Calculated properties

formula, space group, functional, remark, min. wavelength for anomalous dispersion (negative β_2) in a waveguide [nm]
PbIn₂O₅, #62, "MPB, on r²SCAN with the gap of HSE06", the shortest wavelength that was tried, 1098
AgAsS2, Pnma, "MPB, on r²SCAN with the gap of HSE06", -, 776
ilmenite LiNbO₃, -, "MPB, on r²SCAN with the gap of HSE06", -, 584
Ca3Al3SbSi2O14, P321, "MPB, on r²SCAN with the gap of HSE06", -, 594
alpha-GaTe, -, "MPB, on r²SCAN+rVV10 with the gap of HSE06", the shortest wavelength that was tried, 819
wolframite-type MgWO₄, #13, "MPB, on r²SCAN with the gap of HSE06", -, 606
Cd3In2Se6, R3, "MPB, on r²SCAN+rVV10 with the gap of HSE06", -, 1039
In₅As₃S₃, #25, "MPB, on r²SCAN+rVV10 with the gap of HSE06", -, 1552